- cubic double perovskite Sr2MnTeO6: PET-OMat-S (machine-learned potential) (remark: not the ground state) longitudinal sound velocity vl (polycrystalline) 5.971 km s⁻¹, polycrystalline shear wave velocity 3.366 km s⁻¹, elastic Debye temperature θD 467.7 K
- Fe2Pd (#65): r2SCAN meta-GGA (remark: doubtful: it relaxed to a cell whose proportions differ from the given one's by over 8%) longitudinal sound velocity vl (polycrystalline) 5.054 km s⁻¹, polycrystalline shear wave velocity 2.229 km s⁻¹, elastic Debye temperature θD 316.4 K
- Zr8Si3Ge (P422): DFT (PBEsol) longitudinal sound velocity vl (polycrystalline) 6.275 km s⁻¹, polycrystalline shear wave velocity 3.756 km s⁻¹, elastic Debye temperature θD 463.6 K
- YInP2O8 (#119): r2SCAN meta-GGA longitudinal sound velocity vl (polycrystalline) 7.150 km s⁻¹, polycrystalline shear wave velocity 3.751 km s⁻¹, elastic Debye temperature θD 553.4 K
- ordered Hf0.5Ti0.5B2 (#71): DFT (PBEsol) longitudinal sound velocity vl (polycrystalline) 8.589 km s⁻¹, polycrystalline shear wave velocity 5.611 km s⁻¹, elastic Debye temperature θD 876.7 K
- ordered Ta0.75Nb0.25Pd2 (#12): DFT (PBEsol) longitudinal sound velocity vl (polycrystalline) 5.071 km s⁻¹, polycrystalline shear wave velocity 2.548 km s⁻¹, elastic Debye temperature θD 343.0 K
- LiMg3Sc4Pt4 (P-1): DFT (PBEsol) longitudinal sound velocity vl (polycrystalline) 4.349 km s⁻¹, polycrystalline shear wave velocity 2.136 km s⁻¹, elastic Debye temperature θD 273.1 K
- Ta3Ir (Pm-3n): MACE-MPA-0 (machine-learned potential) longitudinal sound velocity vl (polycrystalline) 5.047 km s⁻¹, polycrystalline shear wave velocity 2.324 km s⁻¹, elastic Debye temperature θD 303.2 K
- manganese disilicide (#123): DFT (PBEsol) longitudinal sound velocity vl (polycrystalline) 8.159 km s⁻¹, polycrystalline shear wave velocity 4.592 km s⁻¹, elastic Debye temperature θD 652.7 K
- Ca2CdSi (#225): PET-OMAD-S (machine-learned potential) longitudinal sound velocity vl (polycrystalline) 4.493 km s⁻¹, polycrystalline shear wave velocity 2.614 km s⁻¹, elastic Debye temperature θD 298.6 K
- TaNb2Co6Cu3 (Immm): r2SCAN meta-GGA longitudinal sound velocity vl (polycrystalline) 5.617 km s⁻¹, polycrystalline shear wave velocity 2.612 km s⁻¹, elastic Debye temperature θD 380.8 K
- ZnAu3 (#221): PET-OMAD-S (machine-learned potential) longitudinal sound velocity vl (polycrystalline) 3.285 km s⁻¹, polycrystalline shear wave velocity 1.178 km s⁻¹, elastic Debye temperature θD 157.7 K